Relaxed structures from a DFT study of Al on Si's site at the Si core of the basal 90° Shockley partial in SiC (P63mc)

They can include metastable forms and reference structures, such as a clean host or a free molecule. Learned potentials proposed many of the starting structures, and made any amorphous part.

The defect in the dipole's cell (AlC448Si447, charge +2, net moment 1 μB), relaxed in r2SCAN:
896
Lattice="19.5304 -20.1947 -1.4829 17.7455 20.1947 1.5496 0 0 12.3107" pbc="T T T"
C 7.009 -2.976 -0.084
Si 5.33 -2.252 -0.102
C 19.092 -17.97 -0.024
Si 20.896 -17.346 -0.028
C 20.978 -15.452 -0.006
C 15.684 -15.423 -0.002
Si 17.461 -14.798 0
Si 22.773 -14.83 -0.002
C 17.497 -12.906 0.018
C 22.811 -12.924 0.022
Si 15.737 -12.27 0.02
Si 21.04 -12.288 0.022
Si 26.387 -12.322 0.044
C 10.428 -10.408 0.026
C 15.735 -10.393 0.035
C 21.051 -10.391 0.039
C 26.397 -10.403 0.049
Si 13.963 -9.772 0.036
Si 19.272 -9.76 0.04
Si 24.618 -9.756 0.046
C 8.647 -7.946 0.005
C 29.972 -7.835 0.05
Si 10.42 -7.35 0.038
C 31.808 -5.324 0.027
Si 6.933 -4.848 -0.033
Si 28.189 -4.612 0.043
C 33.72 -2.81 0.002
C 28.192 -2.644 0.025
Si 31.951 -2.162 -0.006
C 13.942 -7.896 0.052
C 19.252 -7.862 0.057
C 24.615 -7.836 0.058
Si 15.697 -7.255 0.059
Si 21.023 -7.234 0.06
Si 26.399 -7.195 0.06
C 10.412 -5.503 0.061
C 15.647 -5.372 0.081
C 20.973 -5.338 0.077
C 26.388 -5.268 0.07
Si 12.139 -4.815 0.083
Si 17.394 -4.727 0.083
Si 22.741 -4.7 0.081
C 12.085 -2.931 0.129
C 17.284 -2.833 0.104
C 22.634 -2.799 0.102
Si 15.484 -2.218 0.117
Si 20.8 -2.192 0.101
Si 26.303 -2.125 0.103
C 15.264 -0.333 0.144
C 20.597 -0.304 0.116
Si 18.777 0.325 0.115
Si 24.07 0.414 0.136
Si 10.32 -2.405 0.155
C 26.12 -0.209 0.209
Si 13.431 0.279 0.193
C 9.897 -0.572 0.451
C 8.309 -0.557 1.1
C 4.432 -2.873 1.449
Si 7.889 -2.389 1.441
C 2.923 -0.318 1.418
Si 4.755 0.293 1.368
C 4.933 2.183 1.432
Si 6.776 2.765 1.438
Si 18.243 -17.33 1.52
C 23.653 -15.473 1.533
C 18.323 -15.44 1.536
Si 14.835 -14.767 1.539
Si 20.109 -14.812 1.537
Si 7.765 -7.344 1.538
C 7.778 -5.49 1.521
C 31.01 -2.788 1.548
Si 2.708 -2.213 1.454
Si 34.659 -2.189 1.537
Si 29.236 -2.09 1.546
C 29.702 -0.27 1.494
C 34.851 -0.291 1.51
Si 36.671 0.334 1.513
Si 31.436 0.374 1.501
C 31.581 2.27 1.529
Si 33.358 2.886 1.531
C 6.817 4.674 1.494
C 12.207 9.773 1.549
Si 10.429 10.427 1.542
Si 15.775 10.406 1.55
C 15.798 12.309 1.531
C 21.098 12.286 1.534
Si 17.583 12.932 1.529
Si 22.87 12.892 1.535
Si 12.241 12.964 1.527
C 17.639 14.826 1.509
C 22.906 14.767 1.512
Si 14.095 15.481 1.508
Si 19.432 15.453 1.503
C 19.546 17.351 1.473
Si 17.803 17.995 1.478
C 14.856 -12.889 1.556
C 20.148 -12.913 1.557
C 25.486 -12.949 1.576
Si 13.093 -12.261 1.558
Si 18.382 -12.281 1.559
Si 23.71 -12.3 1.567
C 13.088 -10.399 1.572
C 18.388 -10.392 1.576
C 23.724 -10.393 1.581
Si 11.314 -9.797 1.568
Si 16.614 -9.761 1.578
Si 21.942 -9.758 1.581
Si 27.29 -9.759 1.591
C 11.302 -7.939 1.577
C 16.589 -7.872 1.595
C 21.93 -7.851 1.596
C 27.296 -7.828 1.596
Si 13.054 -7.292 1.592
Si 18.353 -7.242 1.599
Si 23.708 -7.217 1.599
Si 29.081 -7.191 1.59
C 13.02 -5.42 1.618
C 18.299 -5.353 1.618
C 23.672 -5.31 1.614
C 29.097 -5.256 1.582
Si 9.541 -4.913 1.601
Si 14.753 -4.749 1.625
Si 20.056 -4.716 1.62
Si 25.453 -4.658 1.613
Si 30.931 -4.684 1.57
C 19.944 -2.82 1.638
C 25.378 -2.74 1.631
Si 18.13 -2.202 1.643
Si 23.512 -2.171 1.635
Si 21.441 0.346 1.645
C 10.511 2.085 1.647
C 15.945 2.202 1.642
C 21.264 2.231 1.627
C 26.434 2.408 1.635
Si 12.305 2.768 1.644
Si 17.704 2.839 1.629
Si 22.99 2.891 1.631
Si 28.168 3.063 1.555
C 12.238 4.67 1.601
C 17.619 4.726 1.603
C 22.928 4.766 1.599
C 28.174 4.897 1.565
Si 8.625 5.282 1.56
Si 14.021 5.33 1.598
Si 19.379 5.369 1.598
Si 24.666 5.441 1.589
Si 29.949 5.47 1.555
C 8.635 7.215 1.553
C 13.993 7.237 1.575
C 19.341 7.259 1.578
C 24.647 7.305 1.574
C 29.954 7.331 1.568
Si 12.204 7.859 1.567
Si 17.558 7.881 1.574
Si 22.869 7.902 1.575
Si 28.18 7.934 1.569
C 17.55 9.771 1.555
C 22.857 9.77 1.56
Si 21.087 10.401 1.554
Si 26.397 10.39 1.566
C 9.557 -3.084 1.666
C 14.655 -2.857 1.654
Si 12.869 -2.258 1.677
C 17.934 -0.316 1.655
C 23.294 -0.28 1.662
Si 16.112 0.31 1.673
C 12.582 -0.376 1.759
Si 10.706 0.186 1.89
Si 26.683 0.585 1.868
Si 7.49 0.207 2.748
C 5.615 -0.359 2.879
Si 28.857 0.565 2.858
Si 6.933 -4.848 3.045
C 7.008 -2.976 2.993
Si 5.33 -2.252 2.976
C 32.238 -0.271 3.046
Si 2.066 0.321 2.966
C 7.683 2.104 2.968
C 2.233 2.212 2.988
Si 4.052 2.825 2.98
Si 5.928 5.328 3.034
C 14.97 14.84 3.049
C 20.286 14.81 3.046
Si 22.067 15.425 3.042
Si 16.775 15.465 3.045
C 16.884 17.365 3.022
C 19.096 -17.97 3.056
Si 20.898 -17.345 3.05
C 20.979 -15.452 3.072
C 15.684 -15.421 3.076
Si 17.463 -14.797 3.078
Si 22.774 -14.829 3.076
C 17.497 -12.906 3.095
C 22.812 -12.923 3.1
Si 15.737 -12.27 3.097
Si 21.04 -12.288 3.1
Si 26.387 -12.322 3.122
C 10.429 -10.406 3.105
C 15.735 -10.393 3.113
C 21.051 -10.391 3.116
C 26.397 -10.403 3.127
Si 13.964 -9.772 3.114
Si 19.272 -9.76 3.118
Si 24.618 -9.756 3.124
C 8.647 -7.946 3.083
C 13.942 -7.895 3.13
C 19.252 -7.862 3.135
C 24.615 -7.836 3.136
C 29.973 -7.836 3.13
Si 10.42 -7.35 3.116
Si 15.697 -7.255 3.137
Si 21.023 -7.233 3.138
Si 26.398 -7.193 3.136
C 10.412 -5.503 3.139
C 26.384 -5.264 3.146
C 31.812 -5.326 3.114
Si 28.181 -4.603 3.116
C 33.731 -2.816 3.086
C 28.171 -2.625 3.092
Si 31.968 -2.166 3.077
Si 34.04 0.352 3.061
C 34.198 2.24 3.069
C 29.014 2.408 3.067
Si 9.545 2.69 3.138
Si 30.773 2.959 3.066
C 9.527 4.624 3.117
C 14.938 4.709 3.143
C 20.281 4.738 3.139
C 25.547 4.843 3.134
C 30.812 4.825 3.087
Si 11.32 5.293 3.13
Si 16.71 5.354 3.137
Si 22.03 5.39 3.135
Si 27.3 5.49 3.104
C 11.31 7.216 3.108
C 16.673 7.252 3.116
C 21.998 7.271 3.116
C 27.294 7.341 3.109
Si 9.53 7.857 3.093
Si 14.884 7.871 3.111
Si 20.218 7.888 3.113
Si 25.519 7.926 3.113
C 9.536 9.782 3.082
C 14.882 9.771 3.092
C 20.207 9.77 3.096
C 25.51 9.781 3.105
Si 13.104 10.411 3.086
Si 18.436 10.405 3.091
Si 23.736 10.394 3.097
C 13.125 12.325 3.07
C 18.455 12.301 3.071
C 23.738 12.264 3.079
Si 14.918 12.941 3.067
Si 20.232 12.921 3.069
C 15.647 -5.372 3.159
C 20.974 -5.337 3.154
Si 12.139 -4.815 3.16
Si 17.394 -4.727 3.161
Si 22.742 -4.698 3.157
C 12.085 -2.931 3.207
C 17.283 -2.834 3.181
C 22.64 -2.795 3.173
Si 10.32 -2.405 3.233
Si 15.484 -2.218 3.195
Si 20.804 -2.19 3.175
Si 26.245 -2.103 3.183
C 15.263 -0.333 3.221
C 20.612 -0.303 3.185
Si 18.783 0.325 3.187
Si 24.058 0.381 3.232
C 13.25 2.17 3.195
C 18.615 2.216 3.17
C 23.874 2.265 3.173
Si 15.022 2.818 3.176
Si 20.36 2.856 3.164
Si 25.565 2.993 3.159
C 25.862 -0.229 3.313
Si 13.431 0.279 3.27
C 9.897 -0.572 3.529
C 8.309 -0.557 4.178
Si 4.754 0.293 4.447
C 4.432 -2.873 4.527
Si 7.889 -2.389 4.519
Si 2.708 -2.213 4.533
C 2.921 -0.317 4.497
C 29.529 -0.193 4.462
C 4.933 2.183 4.51
Si 6.776 2.766 4.516
C 17.993 19.892 4.533
Si 18.242 -17.33 4.597
C 23.653 -15.473 4.611
C 18.323 -15.441 4.613
Si 14.834 -14.769 4.617
Si 20.108 -14.812 4.614
C 14.854 -12.891 4.634
C 20.148 -12.913 4.635
Si 13.092 -12.262 4.635
Si 18.382 -12.281 4.637
Si 23.71 -12.3 4.644
C 13.087 -10.4 4.649
Si 11.314 -9.797 4.646
Si 7.766 -7.344 4.615
C 7.778 -5.49 4.599
Si 30.921 -4.672 4.646
C 30.985 -2.757 4.622
Si 34.667 -2.189 4.617
Si 29.19 -2.081 4.603
C 34.877 -0.293 4.596
Si 36.682 0.334 4.595
Si 31.41 0.404 4.553
C 31.576 2.281 4.604
Si 33.363 2.89 4.609
Si 28.175 3.034 4.613
C 6.817 4.674 4.572
C 28.177 4.873 4.632
Si 8.625 5.282 4.637
Si 29.949 5.463 4.628
C 8.635 7.215 4.631
C 29.952 7.327 4.644
Si 12.204 7.858 4.645
Si 28.18 7.937 4.647
C 12.207 9.773 4.627
C 17.55 9.771 4.633
C 22.855 9.772 4.638
Si 10.43 10.426 4.62
Si 15.775 10.406 4.628
Si 21.086 10.402 4.632
Si 26.396 10.39 4.643
C 15.798 12.309 4.609
C 21.098 12.287 4.612
Si 17.583 12.932 4.606
Si 22.869 12.892 4.613
Si 12.243 12.963 4.61
C 17.64 14.825 4.587
C 22.906 14.767 4.59
Si 14.099 15.478 4.588
Si 19.432 15.453 4.581
C 19.547 17.351 4.551
Si 17.804 17.995 4.555
C 25.486 -12.949 4.654
C 18.388 -10.393 4.654
C 23.723 -10.393 4.659
Si 16.614 -9.761 4.656
Si 21.941 -9.758 4.659
Si 27.29 -9.759 4.668
C 11.302 -7.939 4.655
C 16.589 -7.872 4.673
C 21.928 -7.852 4.674
C 27.295 -7.827 4.673
Si 13.054 -7.292 4.67
Si 18.353 -7.242 4.677
Si 23.706 -7.218 4.677
Si 29.08 -7.189 4.666
C 13.021 -5.42 4.695
C 18.299 -5.353 4.695
C 23.668 -5.312 4.691
C 29.092 -5.249 4.656
Si 9.541 -4.913 4.679
Si 14.754 -4.749 4.702
Si 20.056 -4.715 4.697
Si 25.448 -4.661 4.693
C 9.557 -3.084 4.743
C 14.655 -2.857 4.732
C 19.945 -2.819 4.712
C 25.364 -2.75 4.72
Si 18.131 -2.202 4.719
Si 23.498 -2.166 4.721
C 17.936 -0.315 4.729
Si 16.113 0.31 4.748
Si 21.429 0.343 4.734
C 10.512 2.085 4.724
C 15.945 2.202 4.719
C 21.257 2.231 4.707
C 26.44 2.388 4.698
Si 12.306 2.768 4.721
Si 17.704 2.839 4.706
Si 22.984 2.889 4.703
C 12.239 4.67 4.678
C 17.619 4.726 4.68
C 22.924 4.766 4.678
Si 14.021 5.329 4.676
Si 19.379 5.369 4.675
Si 24.659 5.447 4.668
C 13.993 7.237 4.653
C 19.341 7.259 4.655
C 24.642 7.309 4.654
Si 17.558 7.881 4.652
Si 22.867 7.904 4.653
Si 12.869 -2.258 4.755
C 12.582 -0.376 4.837
C 23.246 -0.279 4.758
Si 26.561 0.561 4.861
Si 10.706 0.186 4.968
Si 7.49 0.207 5.826
C 5.615 -0.359 5.957
Si 2.067 0.321 6.047
Si 28.909 0.574 5.996
C 7.683 2.104 6.045
C 19.09 -17.97 6.135
Si 20.895 -17.346 6.129
C 20.977 -15.452 6.15
Si 6.933 -4.848 6.123
C 7.009 -2.976 6.071
Si 5.33 -2.252 6.054
C 32.217 -0.265 6.094
Si 34.031 0.352 6.123
C 2.233 2.212 6.067
C 34.196 2.24 6.145
C 28.995 2.4 6.148
Si 4.052 2.825 6.058
Si 30.774 2.958 6.148
Si 5.928 5.328 6.112
C 13.126 12.323 6.15
C 18.455 12.301 6.149
Si 14.919 12.94 6.146
Si 20.232 12.921 6.147
C 14.973 14.839 6.129
C 20.285 14.81 6.125
Si 22.067 15.425 6.12
Si 16.777 15.463 6.123
C 16.889 17.362 6.101
C 15.683 -15.423 6.153
Si 17.461 -14.798 6.155
Si 22.773 -14.83 6.154
C 17.496 -12.907 6.173
C 22.811 -12.924 6.178
Si 15.736 -12.271 6.175
Si 21.04 -12.288 6.177
Si 26.387 -12.322 6.199
C 10.428 -10.409 6.181
C 15.735 -10.394 6.191
C 21.051 -10.392 6.194
C 26.397 -10.402 6.204
Si 13.963 -9.773 6.191
Si 19.272 -9.76 6.196
Si 24.618 -9.756 6.201
C 8.647 -7.946 6.16
C 13.942 -7.896 6.207
C 19.251 -7.863 6.213
C 24.614 -7.836 6.213
C 29.973 -7.834 6.206
Si 10.42 -7.35 6.193
Si 15.697 -7.255 6.215
Si 21.022 -7.234 6.216
Si 26.398 -7.194 6.214
C 10.412 -5.503 6.217
C 15.648 -5.372 6.237
C 20.971 -5.339 6.232
C 26.384 -5.267 6.224
C 31.809 -5.32 6.187
Si 12.139 -4.814 6.238
Si 17.395 -4.726 6.238
Si 22.738 -4.701 6.234
Si 28.18 -4.604 6.193
C 33.725 -2.812 6.159
C 28.17 -2.624 6.167
Si 31.96 -2.16 6.15
C 18.611 2.216 6.248
C 23.874 2.267 6.245
Si 9.545 2.69 6.215
Si 20.356 2.857 6.241
Si 25.567 2.989 6.238
C 9.527 4.624 6.194
C 14.939 4.709 6.221
C 20.279 4.739 6.218
C 25.548 4.84 6.204
C 30.806 4.821 6.164
Si 11.32 5.293 6.208
Si 16.71 5.354 6.215
Si 22.027 5.391 6.212
Si 27.301 5.483 6.175
C 11.31 7.216 6.186
C 16.673 7.251 6.194
C 21.997 7.272 6.194
C 27.294 7.335 6.182
Si 9.53 7.857 6.171
Si 14.885 7.87 6.189
Si 20.218 7.888 6.191
Si 25.519 7.925 6.189
C 9.536 9.781 6.159
C 14.883 9.77 6.17
C 20.207 9.77 6.174
C 25.51 9.78 6.183
Si 13.105 10.41 6.164
Si 18.436 10.406 6.168
Si 23.736 10.394 6.175
C 23.738 12.264 6.156
C 12.085 -2.931 6.284
C 17.285 -2.833 6.258
C 22.628 -2.801 6.253
Si 10.32 -2.405 6.311
Si 15.485 -2.217 6.272
Si 20.796 -2.19 6.254
Si 26.251 -2.109 6.259
C 15.265 -0.333 6.298
C 20.589 -0.304 6.266
Si 13.431 0.279 6.348
Si 18.774 0.325 6.267
Si 24.055 0.388 6.301
C 13.25 2.17 6.272
Si 15.022 2.818 6.254
C 25.916 -0.224 6.393
C 9.897 -0.572 6.607
C 8.309 -0.557 7.256
C 29.621 -0.212 7.508
Si 4.755 0.293 7.524
C 4.432 -2.874 7.605
Si 7.889 -2.389 7.597
Si 2.709 -2.213 7.611
C 2.924 -0.318 7.575
Si 31.413 0.392 7.623
C 4.933 2.183 7.588
Si 6.776 2.766 7.594
C 6.818 4.674 7.649
C 19.547 17.351 7.63
Si 17.804 17.995 7.635
C 17.994 19.892 7.617
Si 18.236 -17.331 7.676
C 23.652 -15.473 7.688
C 18.32 -15.442 7.691
Si 14.831 -14.77 7.695
Si 20.107 -14.813 7.692
C 14.854 -12.891 7.711
C 20.147 -12.914 7.712
C 25.485 -12.949 7.731
Si 13.091 -12.263 7.714
Si 18.381 -12.281 7.715
Si 23.71 -12.3 7.722
C 13.087 -10.401 7.727
C 18.387 -10.393 7.731
C 23.723 -10.393 7.736
Si 11.314 -9.798 7.723
Si 16.614 -9.761 7.733
Si 21.941 -9.759 7.736
Si 27.29 -9.759 7.746
C 11.302 -7.939 7.733
Si 7.766 -7.344 7.693
Si 13.054 -7.292 7.748
Si 29.08 -7.19 7.743
C 7.778 -5.49 7.676
C 29.091 -5.252 7.732
Si 30.922 -4.675 7.724
C 30.988 -2.768 7.699
Si 34.656 -2.188 7.696
Si 29.204 -2.083 7.671
C 34.846 -0.29 7.676
Si 36.669 0.335 7.674
C 31.578 2.276 7.677
Si 33.359 2.888 7.685
Si 28.16 3.047 7.703
C 28.176 4.881 7.706
Si 8.625 5.282 7.715
Si 24.661 5.444 7.743
Si 29.948 5.465 7.707
C 8.635 7.215 7.709
C 13.993 7.237 7.731
C 19.341 7.259 7.733
C 24.644 7.306 7.731
C 29.953 7.327 7.721
Si 12.204 7.858 7.723
Si 17.558 7.881 7.73
Si 22.867 7.903 7.73
Si 28.18 7.934 7.723
C 12.207 9.773 7.705
C 17.55 9.771 7.711
C 22.856 9.771 7.716
Si 10.43 10.427 7.697
Si 15.775 10.406 7.706
Si 21.087 10.402 7.709
Si 26.397 10.389 7.721
C 15.798 12.309 7.688
C 21.098 12.286 7.689
Si 17.583 12.932 7.685
Si 22.87 12.892 7.69
Si 12.241 12.965 7.685
C 17.64 14.825 7.666
C 22.906 14.767 7.667
Si 14.097 15.48 7.664
Si 19.432 15.453 7.659
C 16.589 -7.872 7.751
C 21.927 -7.853 7.752
C 27.294 -7.828 7.751
Si 18.353 -7.242 7.754
Si 23.705 -7.219 7.755
C 13.021 -5.42 7.773
C 18.299 -5.353 7.773
C 23.666 -5.314 7.769
Si 9.541 -4.913 7.757
Si 14.754 -4.749 7.78
Si 20.056 -4.716 7.775
Si 25.444 -4.666 7.768
C 9.557 -3.084 7.821
C 14.656 -2.857 7.81
C 19.944 -2.819 7.794
C 25.355 -2.756 7.788
Si 12.869 -2.258 7.832
Si 18.13 -2.201 7.799
Si 23.492 -2.171 7.792
C 17.934 -0.315 7.811
C 23.236 -0.284 7.82
Si 16.112 0.31 7.828
Si 21.418 0.343 7.802
C 10.512 2.085 7.802
C 15.944 2.202 7.798
C 21.255 2.231 7.782
C 26.426 2.404 7.772
Si 12.306 2.768 7.799
Si 17.703 2.839 7.785
Si 22.982 2.89 7.777
C 12.239 4.67 7.756
C 17.618 4.726 7.759
C 22.924 4.766 7.754
Si 14.021 5.329 7.754
Si 19.378 5.369 7.753
C 12.582 -0.376 7.914
Si 10.706 0.186 8.046
Si 26.626 0.566 7.973
Si 7.49 0.207 8.903
C 5.616 -0.359 9.034
Si 28.794 0.56 8.961
C 7.009 -2.976 9.149
Si 5.33 -2.252 9.131
Si 2.066 0.321 9.122
C 7.683 2.104 9.123
C 2.233 2.212 9.144
Si 4.052 2.824 9.135
C 19.091 -17.97 9.21
Si 20.895 -17.346 9.205
C 20.977 -15.452 9.227
C 15.679 -15.423 9.232
Si 17.459 -14.799 9.233
Si 22.773 -14.83 9.231
C 8.647 -7.946 9.238
Si 6.933 -4.848 9.2
C 33.715 -2.808 9.239
C 28.15 -2.634 9.229
Si 31.945 -2.161 9.234
C 32.169 -0.263 9.196
Si 34.009 0.354 9.216
C 34.185 2.24 9.226
C 29.002 2.395 9.209
Si 30.761 2.956 9.218
C 30.806 4.821 9.24
Si 5.928 5.328 9.19
Si 9.53 7.857 9.248
C 9.536 9.782 9.237
C 14.882 9.771 9.248
Si 13.104 10.411 9.242
Si 18.437 10.405 9.246
C 13.124 12.326 9.227
C 18.456 12.301 9.227
C 23.738 12.263 9.234
Si 14.918 12.942 9.224
Si 20.232 12.921 9.224
C 14.97 14.842 9.207
C 20.286 14.809 9.202
Si 22.068 15.425 9.198
Si 16.774 15.465 9.201
C 16.882 17.366 9.179
C 17.495 -12.907 9.25
C 22.811 -12.924 9.255
Si 15.736 -12.271 9.253
Si 21.04 -12.288 9.255
Si 26.387 -12.322 9.277
C 10.428 -10.409 9.259
C 15.735 -10.393 9.268
C 21.051 -10.392 9.272
C 26.397 -10.403 9.282
Si 13.963 -9.772 9.269
Si 19.272 -9.76 9.274
Si 24.617 -9.757 9.279
C 13.942 -7.896 9.285
C 19.251 -7.862 9.29
C 24.613 -7.837 9.291
C 29.972 -7.835 9.283
Si 10.42 -7.35 9.271
Si 15.697 -7.255 9.292
Si 21.023 -7.234 9.293
Si 26.396 -7.196 9.292
C 10.412 -5.503 9.294
C 15.647 -5.372 9.314
C 20.973 -5.338 9.311
C 26.378 -5.269 9.301
C 31.806 -5.319 9.267
Si 12.139 -4.815 9.316
Si 17.394 -4.726 9.317
Si 22.741 -4.699 9.314
Si 28.172 -4.608 9.264
C 17.284 -2.833 9.337
C 22.637 -2.796 9.337
Si 20.801 -2.19 9.335
Si 26.227 -2.12 9.326
C 20.602 -0.302 9.349
Si 18.778 0.325 9.347
C 18.613 2.216 9.327
C 23.869 2.266 9.322
Si 9.545 2.69 9.293
Si 15.022 2.818 9.332
Si 20.358 2.856 9.319
Si 25.563 2.994 9.292
C 9.527 4.624 9.272
C 14.938 4.709 9.299
C 20.28 4.739 9.296
C 25.547 4.84 9.286
Si 11.32 5.292 9.286
Si 16.71 5.354 9.293
Si 22.029 5.391 9.29
Si 27.302 5.481 9.254
C 11.31 7.216 9.264
C 16.673 7.252 9.271
C 21.998 7.272 9.272
C 27.295 7.334 9.26
Si 14.884 7.871 9.267
Si 20.218 7.888 9.269
Si 25.52 7.924 9.267
C 20.207 9.77 9.251
C 25.51 9.779 9.26
Si 23.736 10.393 9.252
C 12.085 -2.931 9.362
Si 10.32 -2.405 9.388
Si 15.484 -2.218 9.35
C 15.264 -0.333 9.377
C 25.807 -0.245 9.426
Si 13.431 0.279 9.426
Si 24.011 0.381 9.365
C 13.25 2.17 9.35
C 9.898 -0.572 9.684
C 8.309 -0.557 10.333
C 29.371 -0.219 10.558
Si 4.755 0.293 10.602
C 4.432 -2.873 10.682
Si 7.889 -2.389 10.674
Si 2.708 -2.213 10.688
Si 29.158 -2.09 10.745
C 2.922 -0.318 10.652
C 34.858 -0.292 10.745
Si 36.672 0.334 10.747
Si 31.342 0.415 10.713
C 4.933 2.183 10.665
Si 6.776 2.765 10.671
C 6.817 4.674 10.727
C 17.64 14.826 10.742
C 22.906 14.767 10.745
Si 14.093 15.482 10.742
Si 19.432 15.453 10.736
C 19.546 17.351 10.707
Si 17.803 17.995 10.711
C 17.992 19.892 10.69
Si 18.238 -17.331 10.751
C 23.652 -15.473 10.766
C 18.321 -15.441 10.768
Si 14.832 -14.769 10.775
Si 20.107 -14.812 10.77
C 14.855 -12.89 10.789
C 20.148 -12.914 10.79
C 25.485 -12.949 10.809
Si 13.092 -12.263 10.791
Si 18.382 -12.281 10.792
Si 23.71 -12.3 10.8
C 13.087 -10.4 10.803
C 18.387 -10.393 10.809
C 23.723 -10.393 10.814
Si 11.313 -9.798 10.801
Si 16.614 -9.761 10.811
Si 21.941 -9.758 10.814
Si 27.29 -9.759 10.824
C 11.302 -7.939 10.81
C 16.589 -7.872 10.828
C 21.929 -7.852 10.83
C 27.294 -7.828 10.828
Si 7.766 -7.344 10.771
Si 13.054 -7.292 10.825
Si 18.353 -7.242 10.832
Si 23.707 -7.218 10.833
Si 29.079 -7.19 10.82
C 7.778 -5.49 10.754
C 23.67 -5.312 10.848
C 29.088 -5.251 10.807
Si 9.541 -4.913 10.834
Si 30.915 -4.669 10.801
C 30.967 -2.751 10.776
Si 34.659 -2.188 10.771
C 31.552 2.285 10.763
C 26.442 2.37 10.836
Si 33.347 2.887 10.767
Si 28.188 3.019 10.779
C 12.238 4.67 10.834
C 17.619 4.726 10.836
C 22.926 4.767 10.833
C 28.173 4.865 10.78
Si 8.625 5.282 10.793
Si 14.021 5.329 10.832
Si 19.379 5.369 10.831
Si 24.663 5.444 10.823
Si 29.947 5.458 10.786
C 8.635 7.215 10.786
C 13.993 7.237 10.808
C 19.341 7.259 10.811
C 24.645 7.306 10.809
C 29.951 7.323 10.799
Si 12.204 7.858 10.8
Si 17.558 7.881 10.807
Si 22.868 7.903 10.808
Si 28.18 7.933 10.8
C 12.206 9.773 10.782
C 17.55 9.771 10.788
C 22.856 9.77 10.793
Si 10.43 10.427 10.775
Si 15.775 10.406 10.783
Si 21.087 10.401 10.787
Si 26.397 10.389 10.798
C 15.798 12.309 10.765
C 21.098 12.286 10.767
Si 17.583 12.932 10.762
Si 22.87 12.892 10.768
Si 12.24 12.966 10.764
C 13.02 -5.42 10.851
C 18.299 -5.353 10.851
Si 14.753 -4.749 10.858
Si 20.056 -4.716 10.853
Si 25.45 -4.663 10.852
C 9.557 -3.084 10.899
C 14.655 -2.857 10.888
C 19.944 -2.819 10.871
C 25.374 -2.746 10.883
Si 12.869 -2.258 10.91
Si 18.13 -2.202 10.876
Si 23.502 -2.169 10.881
C 17.935 -0.315 10.889
C 23.256 -0.277 10.92
Si 16.112 0.31 10.906
Si 21.426 0.344 10.895
Si 26.448 0.564 10.909
C 10.512 2.085 10.88
C 15.945 2.202 10.876
C 21.26 2.232 10.864
Si 12.306 2.768 10.877
Si 17.704 2.839 10.863
Si 22.985 2.894 10.854
C 12.582 -0.376 10.992
Si 10.706 0.186 11.123
Si 7.49 0.207 11.981
C 5.615 -0.359 12.112
C 32.19 -0.264 12.242
Si 2.066 0.321 12.2
C 7.683 2.104 12.201
C 2.233 2.212 12.221
Si 4.052 2.824 12.213
Si 34.015 0.353 12.273
Al 28.944 0.54 12.269
C 34.189 2.24 12.298
C 28.975 2.449 12.328
Si 30.749 2.959 12.318
C 9.527 4.624 12.35
C 30.808 4.826 12.325
Si 5.928 5.328 12.267
Si 27.308 5.481 12.332
C 11.31 7.216 12.341
C 16.673 7.251 12.349
C 21.998 7.271 12.35
C 27.296 7.335 12.337
Si 9.53 7.857 12.326
Si 14.884 7.87 12.344
Si 20.218 7.888 12.347
Si 25.521 7.924 12.344
C 9.536 9.782 12.314
C 14.882 9.77 12.325
C 20.207 9.77 12.329
C 25.511 9.779 12.338
Si 13.105 10.41 12.319
Si 18.437 10.405 12.324
Si 23.736 10.393 12.33
C 13.125 12.324 12.303
C 18.456 12.301 12.304
C 23.738 12.263 12.312
Si 14.918 12.942 12.3
Si 20.232 12.921 12.302
C 14.97 14.841 12.283
C 20.286 14.809 12.28
Si 22.068 15.425 12.275
Si 16.775 15.465 12.278
C 16.883 17.365 12.255
C 13.25 2.17 12.428
C 18.615 2.216 12.405
C 23.885 2.276 12.398
Si 9.545 2.69 12.371
Si 15.022 2.818 12.41
Si 20.359 2.858 12.397
Si 25.584 2.985 12.405
C 14.939 4.709 12.376
C 20.281 4.739 12.374
C 25.556 4.833 12.357
Si 11.32 5.293 12.363
Si 16.71 5.354 12.371
Si 22.029 5.391 12.369
C 17.992 19.892 13.767
